Simulation summary

GGA-PBEsol run on HfO₈TiZr₂ (Pm), +1.2% biaxial strain parallel to (001) finished: unit-cell edge length a = 5.398 Å, length of lattice vector b = 3.449 Å, cell length c = 7.517 Å, mass per unit volume = 6.588 g/cm3, average nearest-neighbour interatomic distance = 2.020 Å, min. Zr–1NN distance = 2.063 Å
GGA-PBEsol run on TiWCN (P3m1) finished: near-Fermi-level density of states (DOS, window half-width ≈ 0.2 eV) = 0.343 states/eV per atom
GGA-PBEsol run on Ti2CrPt (Fm-3m), on the lattice of Ti2MoPt finished: K_0 = 159 GPa
r²SCAN run on HfMg (R-3m) (remark: without LO-TO splitting) finished: top zone-centre optical mode = 237 cm^-1
GGA-PBEsol run on GaIn₅Se₄Te₂, 2D sheet finished: unit-cell edge length a = 4.042 Å, length of lattice vector b = 20.95 Å, average nearest-neighbour interatomic distance = 2.641 Å, distance between the outermost atomic planes = 5.554 Å, min. Ga–1NN distance = 2.488 Å, longest Ga–neighbour distance in the first coordination sphere = 2.606 Å
GGA-PBE run on AlInO₃ (R3c) finished: unit-cell edge length a = 5.199 Å, cell length c = 13.52 Å, mass per unit volume = 5.977 g/cm3, average nearest-neighbour interatomic distance = 1.951 Å, min. In–1NN distance = 2.128 Å, longest In–neighbour distance in the first coordination sphere = 2.301 Å
MACE-MPA-0 (machine-learned potential) run on Au₃Fe (C2/m) finished: K_0 = 131 GPa
AM05 run on MoNb (Cmmm) finished: near-Fermi-level density of states (DOS, window half-width ≈ 0.2 eV) = 0.633 states/eV per atom, mean Fermi speed = 7.548 10⁵ m/s
GGA-PBE run on WO₃ (tungsten trioxide) (Pm-3m) (remark: without LO-TO splitting) finished: top zone-centre optical mode = 561 cm^-1
GGA-PBEsol run on CSeW, 2D sheet, +1.5% equibiaxial in-plane strain finished: strain-induced change in total energy = 5.490 meV atom⁻¹, average in-plane stress (tensile positive) = 2.653 N/m
PET-OMat-S+D3(BJ) (machine-learned potential) run on Mo₃S₈W (Cmcm) finished: atomic volume = 17.5 Å³/atom
PBE+D3(BJ) run on tetragonal SrSnO3 (I4/mcm) (remark: doubtful: it includes the strain energy of another functional's geometry) finished: E_form = -2.32 eV atom⁻¹
PBE+U run on CrF₆KNi (Imma) finished: total magnetic moment per atom = 0.00 μB/atom
GGA-PBEsol run on Cu₂LiNaSe₂ (Immm), -2% biaxial strain parallel to (001) finished: atomic volume = 24.4 Å³/atom
MACE-MPA-0 (machine-learned potential) run on Ga₆NP₃Sb₂ (P3m1) finished: E_form = -0.15 eV atom⁻¹
PET-OMAD-S (machine-learned potential) run on CdF₄Mg (Cmmm), +1.5% biaxial strain parallel to (010) finished: atomic volume = 13.5 Å³/atom